Simulation summary

Q: What does LAK with a full core hole on r2SCAN geometries give for an O atom (neighbours Ga at 1.84 Å (which has 5 O), Zn at 2.05 Å (6 O), In at 2.09 Å (5 O)) in amorphous InGaZnO4 (a-InGaZnO4) (quenched structure 2, no defects, broadening of 1 eV, energy axis shifted so the ZnO peak matches experiment) (remark: not checked against measurements; a learned potential made the glass)?
A: The peak cross-section of the O K-edge absorption (1st of 3 peaks) is 1.02 Mb, the peak cross-section of the O K-edge absorption (2nd of 3 peaks) is 0.57 Mb and the peak cross-section of the O K-edge absorption (3rd of 3 peaks) is 0.46 Mb.

Q: What does ωB97M-V//r2SCAN+rVV10 give for the reaction O-H* + Hf(NMe2)4 → O-Hf(NMe2)3* + HNMe2 (Hf(NMe2)4 = tetrakis(dimethylamido)hafnium) at a full inhibitor layer of 1,2,4-triazole (bound by triazole + OH* → C2H2N3* + H2O; 3.4 per nm²), less one molecule per cell, on OH-terminated amorphous SiO2 (4.1 OH nm⁻²) (in-plane cell area 1.45 nm²) (remark: not checked against measurements; one patch of a glass that a learned potential made; the slab has a lower form)?
A: The reaction energy (from the separated reactants to the adsorbed products) is -1.90 eV and the reaction energy (from the separated reactants to the separated products) is -1.39 eV.